Simulation summary

crystal, theory, remark, formation energy (E_form) [eV]
threefold vacancy beside Ti in HfO2 at Δμ(O) = −3.9 eV, "VASP (PBEsol, Makov-Payne)", Fermi level 2 eV below the conduction edge, 0.716